Calculated properties

At the r2SCAN level, the (01-15) surface of W2TeSe3 in R3m (remark: may be polar) shows a surface energy σ of 0.55 J/m^2.

At the PBEsol level, LaMo6Se6S2 in R-3 shows a bulk elastic modulus of 85 GPa.

According to HSE06, GaAlO3 in R3c has a bulk modulus calculated with the HSE06 hybrid functional of 245 GPa, a G_HSE06 of 132 GPa and a Young's modulus E from the HSE06 hybrid functional of 335 GPa.

According to r2SCAN+U, with HSE06's ε∞, trirutile-type NiTa2O6 has a low-frequency dielectric constant of 29.6. In the lab, NiTa2O6 (P42/mnm) shows a static permittivity of 25 (ceramic, microwave frequency).

At the r2SCAN level, the Sr2GaMoO5N(1 3 0) surface in Cc shows a surface energy σ of 0.42 J/m^2.

At the r2SCAN+rVV10 level, the neutral tellurium vacancy in KBa4Sr3Bi3Te3 in R3 shows a M_tot(with vacancy) − M_tot(pristine) of 0.00 μB.

According to r2SCAN+rVV10, Lu2VO4(AsO4) in I-4m2 has a cell volume per atom of 12.6 Å3/atom.

At the r2SCAN level, GdHfO2N in Pnma shows a shear modulus of elasticity of 99 GPa and a modulus of elasticity of 254 GPa.

At the r2SCAN level, Li3Mg22TiGe13 in R3 shows a theoretical density of 3.12 g/cm³, an energy above the lowest-energy combination of other phases of 27 meV per atom, an atomization energy per atom of 2.85 eV per atom and an electronic DOS g(EF) of 0.25 per eV per atom.

According to r2SCAN, Mg2Ni2Al in I4/mmm has a cell volume per atom of 14.6 Å3/atom.

At the r2SCAN+rVV10 level, LaHfTaW2MoS10 in P21/m shows a cell volume per atom of 21.1 Å3/atom.

According to r2SCAN+rVV10, CsGaC9Te2 in C2/m has a net magnetic moment μ of 0.00 Bohr magnetons per atom.

According to HSE06, NbO(AsO4) in P4/n has a net magnetic moment μ of 0.00 Bohr magnetons per atom.

According to DD-r2SCANH, NaSmS2 in R-3m (remark: 4f levels left out) has an energy by which the lowest direct gap exceeds the band gap with the DD-r2SCANH functional of 0.75 eV.

According to r2SCAN+rVV10, CsZr6Si6Te4Se2I in Cmcm has a theoretical E_gap of 0.00 eV.

According to r2SCAN+U+rVV10, Ag2MnTeO6 in Imma has an enthalpy of formation of -1.06 eV per atom.

At the r2SCAN level, V3GaC in Cmcm shows a shear modulus of elasticity of 93 GPa and a modulus of elasticity of 240 GPa.

At the r2SCAN level, Al2O3 in P63/mmc shows a net magnetic moment μ of 0.00 Bohr magnetons per atom.

At the r2SCAN level, the neutral silicon vacancy in Ge2SiN4 in P21/m shows a M_tot(with vacancy) − M_tot(pristine) of 0.00 μB.

At the r2SCAN level, the neutral silicon vacancy in GeSi8 in I41/amd shows a M_tot(with vacancy) − M_tot(pristine) of 0.00 μB.

According to HSE06, Ni8In3GaTaTe8 in P63/mmc has a theoretical E_gap of 0.00 eV.

According to the study of a defect (r2SCAN, against HSE06's band edges), interstitial Li in Bi2MgTiO6 in R3 has a mid-gap defect formation energy in the most favourable chemical-potential limit of 1.47 eV and a formation energy of interstitial Li at mid-gap, referenced to elemental Li of -0.94 eV.

According to r2SCAN, KGa2Mo6N9 in P-6m2 has a shear modulus of elasticity of 145 GPa and a modulus of elasticity of 362 GPa.

According to r2SCAN, Ni2Ge in Pnma has a bulk elastic modulus of 185 GPa.

At the r2SCAN level, CsTa14W2Si16N40 in C2 shows a theoretical density of 7.08 g/cm³, an energy above the lowest-energy combination of other phases of 36 meV per atom, an atomization energy per atom of 6.63 eV per atom and an electronic DOS g(EF) of 0.14 per eV per atom.

According to r2SCAN+rVV10, Cs2Ag2SnTe2S2 in C2/c has a shear modulus of elasticity of 9 GPa and a modulus of elasticity of 24 GPa.

According to r2SCAN, the K4Cu2Te2S(0 1 0) surface in P-1 has a surface energy σ of 0.19 J/m^2.

According to r2SCAN, CaYAlO4 in Aem2 has a STH binding energy of 0.49 eV and a depth of the hole polaron level of 1.94 eV.

At the r2SCAN+rVV10 level, KTiW6Si14N28 in P-6 shows a theoretical density of 5.42 g/cm³, an energy above the lowest-energy combination of other phases of 22 meV per atom, an atomization energy per atom of 6.35 eV per atom and an electronic DOS g(EF) of 0.10 per eV per atom.

At the r2SCAN, with faces that a learned potential relaxed and DFT didn't level, SrH2Te2O8 in P21/c shows a formation energy of a 5 nm nanoparticle from MLIP-relaxed slabs (no DFT relaxation) of -1.375 eV per atom.

At the HSE06+D3 level, TlBi3In7SbS18 in Pm shows a theoretical direct gap Eg^dir of 2.36 eV, a theoretical density of 5.72 g/cm³ and an energy above the lowest-energy combination of other phases of 19 meV per atom.

According to r2SCAN, Ca12Y18ZnGe18 in R-3m has an enthalpy of formation of -0.83 eV per atom.